Simulation summary

Formula, System, Method, Remark, Result
CH₃CH₂I(ads) → CH₂CH₂I(ads) + H(ads) on Rh(111) at a F precoverage of 9.9 nm⁻², slab cell with a surface area of 1.01 nm², harmonic transition-state theory on RPBE//rev-vdW-DF2, "the barrier may be too high, as the path starts above the reactants' lowest state; any barrier to entering the layer is left out", log10 of the unblocked reaction probability per gas-surface encounter at 300 °C (no blocking by the layer) -13.5
a-ZrSiO₄, one Kr atom, PBE0-D3(BJ) on r2SCAN+rVV10 geometries, not checked against measurements; a learned potential made the glass, "insertion energy at the most favorable site (from the gas phase, negative when bound, median across 5 cells) 0.53 eV"